Simulation summary

1. a free-standing (001) film of 6 cation layers cut from brookite (Pbca) TiO2, indexed on a 9.2 × 5.4 × 5.1 Å cell, in-plane lattice relaxed, with areas as cut, bare: r2SCAN+rVV10 (remark: not checked against measurements; these methods wrongly put other TiO2 phases below rutile) E − E<sub>bulk</sub>(rutile, P42/mnm) 347.1 meV per cation, E<sub>bulk</sub>(parent crystal) − E<sub>bulk</sub>(rutile, P42/mnm) -15.8 meV per cation